Simulation summary

| Formula | Symmetry | Case | Theory | Mean electron effective mass [electron masses] |
|---|---|---|---|---|
| Au2BiAsO8 | C2 | - | GLLB-SC | 1.70 |
| Ba3ZrTi2O9 | Amm2 | +2% biaxial strain in the (001) plane | r2SCAN+D3(BJ)-ATM | 0.94 |